Calculated properties

C6H4B2Cl6N2Se (space group C2/c) | HSE06 | theoretical direct gap Eg^dir: 2.61 eV | theoretical fundamental gap including spin–orbit effects: 2.60 eV
Sr6ScAl(BO3)6 (space group R-3) | HSE06 | theoretical direct gap Eg^dir: 6.93 eV | theoretical fundamental gap including spin–orbit effects: 6.90 eV
monoclinic Zn2HfO4 (space group C2/m) | HSE06 | theoretical direct gap Eg^dir: 4.56 eV | theoretical fundamental gap including spin–orbit effects: 4.55 eV | theoretical smallest same-k valence-to-conduction gap with SOC: 4.55 eV
monoclinic K2Gd4Cu4S9 (space group C2/m) | HSE06 | theoretical direct gap Eg^dir: 1.97 eV
TlGeRuO6 (space group P312) | HSE06 | theoretical direct gap Eg^dir: 2.14 eV
trigonal TlMnSbI6 (space group P312) | HSE06 | theoretical direct gap Eg^dir: 2.69 eV | theoretical fundamental gap including spin–orbit effects: 2.29 eV
monoclinic Ca2CrVO7 (space group Cm) | HSE06 | theoretical direct gap Eg^dir: 2.37 eV
monoclinic TlUGeO5 (space group C2/c) | r2SCAN+U | theoretical direct gap Eg^dir: 2.43 eV | theoretical fundamental gap including spin–orbit effects: 2.17 eV
monoclinic Tl2Cr2TaSe6 (space group C2/m) | HSE06 | theoretical direct gap Eg^dir: 0.47 eV
monoclinic Ba2TeS4 (space group P21/m) | r2SCAN+rVV10 | theoretical direct gap Eg^dir: 1.73 eV | theoretical fundamental gap including spin–orbit effects: 1.70 eV
BaZnSbH (space group P3m1) | r2SCAN | theoretical direct gap Eg^dir: 1.60 eV | theoretical fundamental gap including spin–orbit effects: 1.17 eV
orthorhombic TlBa4SbO8 (space group Cmmm) | r2SCAN | theoretical direct gap Eg^dir: 2.82 eV | theoretical fundamental gap including spin–orbit effects: 2.50 eV